Computed values

crystal  space group  case  lab value  functional  work function Φ [eV]
(310) Zr8O3N2 surface  C2/m  -  -  r2SCAN  3.1
(110) intermetallic ScIn2 surface  Cmmm  -  -  r2SCAN  4.3
(100) intermetallic Sc6Fe2Tl surface  Immm  -  -  r2SCAN  2.9
yttrium zirconium nitride Y3Zr2N4  P-3m1  (0001) surface  -  PBEsol  4.0
niobium rhenium carbide Nb3Re2C  P4132  (310) surface  -  r2SCAN  4.2
(211) intermetallic Hg8Bi surface  I4/mmm  -  -  r2SCAN+rVV10  4.2
(110) intermetallic Ni2PtGa surface  P4/mmm  -  -  r2SCAN  4.5
(12-38) intermetallic Mn2Fe5Al surface  R-3m  -  -  r2SCAN  4.1
(001) C54 titanium disilicide surface  Fddd  -  TiSi2 (Fddd): work function 3.95 eV  PBEsol  3.7
terbium aluminum silicide TbAlSi2  P-3m1  (10-11) surface  -  r2SCAN  3.9
barium magnesium silicide Ba2Mg3Si4  C2/m  (203) surface  -  r2SCAN  2.9
(10-11) intermetallic PtAu2Sn4 surface  R-3m  -  -  r2SCAN+rVV10  4.4
thulium mercury oxide TmHgO  P4/nmm  (001) surface  -  r2SCAN  3.3
DyTaN2  Pnma  (112) surface  -  r2SCAN  3.6
gadolinium iridium silicide GdIr2Si2  P4/nmm  (112) surface  -  r2SCAN+rVV10  4.3
(210) B2 ScMg surface  Pm-3m  -  -  r2SCAN  3.5